## Bi2MnSe4 (C2/m)
r2SCAN with spin–orbit coupling results
orbital magnetic moment of manganese with spins along the b axis: 0.015 Bohr magnetons
Bi orbital magnetic moment (spin quantization axis along [2 0 −3]): -0.003 Bohr magnetons
Mn orbital magnetic moment (spin quantization axis along [2 0 −3]): 0.016 Bohr magnetons

## Mn1 Nb2 V3 (P63/mmc)
r2SCAN with spin–orbit coupling results
μ_orb of Mn (spins ∥ c): -0.002 Bohr magnetons
orbital moment μL of Mn for spins parallel to the a axis: 0.002 Bohr magnetons